formula, system, functional, remark, result
4-atom Nb cluster on the bare α-Al2O3(0001) surface, "most favorable adsorption geometry found, cluster unreacted with the surface", rev-vdW-DF2, the same calculation in r2SCAN+rVV10 missed its lab check; the flat form isn't level, "cluster binding energy per atom vs. separated adatoms on the surface (positive = bound) 1.78 eV; single-atom removal energy, referenced to an isolated adatom on the surface 2.41 eV; formation energy per atom relative to the bulk metal 2.11 eV; binding energy relative to separate adsorbed clusters of 2 and 2 atoms (positive if bound) 3.61 eV"
2-atom niobium cluster supported on bare β-Mo2N(001), "most favorable adsorption geometry found, cluster unreacted with the surface", r2SCAN+rVV10, this method missed its lab check; rests on an intact structure that is metastable against reacting with the surface; the slab's magnetism may be an artefact, "cluster binding energy per atom vs. separated adatoms on the surface (positive = bound) 0.34 eV; single-atom removal energy, referenced to an isolated adatom on the surface 0.67 eV; formation energy per atom relative to the bulk metal 1.33 eV; E_bind per atom, free-atom reference (positive = stable) 5.43 eV"
Mg_4 on monolayer h-BN, "most favorable adsorption geometry found, cluster unreacted with the surface", DFT (PBEsol), "the same calculation in r2SCAN+rVV10 missed its lab check; a larger cell may hold a lower, longer shape", "cluster binding energy per atom vs. separated adatoms on the surface (positive = bound) 0.43 eV; single-atom removal energy, referenced to an isolated adatom on the surface 1.03 eV; formation energy per atom relative to the bulk metal 1.22 eV; E_bind per atom, free-atom reference (positive = stable) 0.50 eV; binding energy relative to separate adsorbed clusters of 2 and 2 atoms (positive if bound) 1.37 eV"
a 5-atom Mn cluster on Ir(111), "lowest form found, unreacted with the surface", r2SCAN+rVV10, this method missed its lab check, "cluster binding energy per atom vs. separated adatoms on the surface (positive = bound) 0.04 eV; single-atom removal energy, referenced to an isolated adatom on the surface 0.17 eV; E_bind per atom, free-atom reference (positive = stable) 3.99 eV; binding energy relative to separate adsorbed clusters of 3 and 2 atoms (positive if bound) 0.17 eV"
Ru3 cluster adsorbed on clean GaN(10-10), "most favorable adsorption geometry found, cluster unreacted with the surface", r2SCAN+rVV10, this method missed its lab check; the intact adatom is only metastable; the flat form isn't level, "cluster binding energy per atom vs. separated adatoms on the surface (positive = bound) 1.16 eV; single-atom removal energy, referenced to an isolated adatom on the surface 1.30 eV"
cluster of 4 Sn atoms on a WS2 monolayer, "most favorable adsorption geometry found, cluster unreacted with the surface", DFT (PBEsol), the same calculation in r2SCAN+rVV10 missed its lab check; the flat form isn't level, "cluster binding energy per atom vs. separated adatoms on the surface (positive = bound) 1.60 eV; single-atom removal energy, referenced to an isolated adatom on the surface 2.41 eV; binding energy relative to separate adsorbed clusters of 2 and 2 atoms (positive if bound) 2.53 eV"
"2-atom Re cluster on the β-Si3N4(10-10) surface with NH2 and NH groups at 4.5 and 4.5 per nm², respectively", "most favorable adsorption geometry found, cluster unreacted with the surface", HSE06+D3(BJ)//r2SCAN+rVV10, the same calculation in r2SCAN+rVV10 missed its lab check; may include a change of the surface itself; the flat form isn't level, "cluster binding energy per atom vs. separated adatoms on the surface (positive = bound) 1.68 eV; single-atom removal energy, referenced to an isolated adatom on the surface 3.36 eV; E_bind per atom, free-atom reference (positive = stable) 2.43 eV"
Re_4 cluster adsorbed on Cu(100), "most favorable adsorption geometry found, cluster unreacted with the surface", r2SCAN+rVV10, this method missed its lab check, "cluster binding energy per atom vs. separated adatoms on the surface (positive = bound) 2.20 eV; single-atom removal energy, referenced to an isolated adatom on the surface 4.19 eV; formation energy per atom relative to the bulk metal 2.20 eV; E_bind per atom, free-atom reference (positive = stable) 5.76 eV; binding energy relative to separate adsorbed clusters of 2 and 2 atoms (positive if bound) 3.78 eV"
2-atom Zn cluster supported on α-cristobalite SiO2(101) with a single-silanol density of 4.9 nm⁻², "most favorable adsorption geometry found, cluster unreacted with the surface", r2SCAN+rVV10, this method missed its lab check, "cluster binding energy per atom vs. separated adatoms on the surface (positive = bound) 0.07 eV; single-atom removal energy, referenced to an isolated adatom on the surface 0.14 eV; formation energy per atom relative to the bulk metal 1.46 eV; E_bind per atom, free-atom reference (positive = stable) 0.23 eV"
a 5-atom Au cluster on monolayer MoSe2, "lowest form found, unreacted with the surface", r2SCAN+rVV10, this method missed its lab check; the program warned about an electronic state, "cluster binding energy per atom vs. separated adatoms on the surface (positive = bound) 1.29 eV; single-atom removal energy, referenced to an isolated adatom on the surface 1.42 eV; formation energy per atom relative to the bulk metal 1.49 eV; E_bind per atom, free-atom reference (positive = stable) 2.33 eV; binding energy relative to separate adsorbed clusters of 3 and 2 atoms (positive if bound) 1.57 eV"
Zn6 cluster adsorbed on clean TaC(100), "most favorable adsorption geometry found, cluster unreacted with the surface", r2SCAN+rVV10, "this method missed its lab check; a larger cell may hold a lower, longer shape", "cluster binding energy per atom vs. separated adatoms on the surface (positive = bound) 0.61 eV; single-atom removal energy, referenced to an isolated adatom on the surface 0.65 eV; formation energy per atom relative to the bulk metal 0.37 eV; E_bind per atom, free-atom reference (positive = stable) 1.31 eV; binding energy relative to separate adsorbed clusters of 4 and 2 atoms (positive if bound) 0.64 eV; binding energy relative to separate adsorbed clusters of 3 and 3 atoms (positive if bound) 0.75 eV"
a 6-atom Co cluster on bare rutile TiO2(110), "lowest form found, unreacted with the surface", r2SCAN+rVV10, this method missed its lab check; an atom lies within the surface; includes the cost of raising sunken adatoms to the surface; depends on the slab's thickness, "cluster binding energy per atom vs. separated adatoms on the surface (positive = bound) -0.02 eV; single-atom removal energy, referenced to an isolated adatom on the surface 0.04 eV"
cluster of 5 Zn atoms on a single layer of 1T-HfS2, "most favorable adsorption geometry found, cluster unreacted with the surface", DFT (PBEsol), the same calculation in r2SCAN+rVV10 missed its lab check, "cluster binding energy per atom vs. separated adatoms on the surface (positive = bound) 0.57 eV; single-atom removal energy, referenced to an isolated adatom on the surface 0.59 eV; formation energy per atom relative to the bulk metal 0.78 eV; E_bind per atom, free-atom reference (positive = stable) 0.80 eV; binding energy relative to separate adsorbed clusters of 3 and 2 atoms (positive if bound) 0.61 eV"
"Cu_3 on F-terminated TiN(111), F filling every site of the next N layer", "most favorable adsorption geometry found, cluster unreacted with the surface", r2SCAN+rVV10, this method missed its lab check; the intact adatom is only metastable; an idealized termination, "cluster binding energy per atom vs. separated adatoms on the surface (positive = bound) 1.46 eV; single-atom removal energy, referenced to an isolated adatom on the surface 2.03 eV"
a 2-atom Nb cluster on bare ZrN(100), "lowest form found, unreacted with the surface", r2SCAN+rVV10, this method missed its lab check, "cluster binding energy per atom vs. separated adatoms on the surface (positive = bound) 0.95 eV; single-atom removal energy, referenced to an isolated adatom on the surface 1.90 eV; formation energy per atom relative to the bulk metal 1.94 eV; E_bind per atom, free-atom reference (positive = stable) 4.82 eV"
a 4-atom Rh cluster on bare monoclinic ZrO2(-111), "lowest form found, unreacted with the surface", rev-vdW-DF2, the same calculation in r2SCAN+rVV10 missed its lab check; rests on an intact structure that is metastable against reacting with the surface, "cluster binding energy per atom vs. separated adatoms on the surface (positive = bound) 1.12 eV; single-atom removal energy, referenced to an isolated adatom on the surface 2.12 eV"